Simulation summary

According to PBE+D3(BJ), monoclinic I4 S1 Sb4 Se3 [Pm] has a formation enthalpy of -0.50 eV per atom.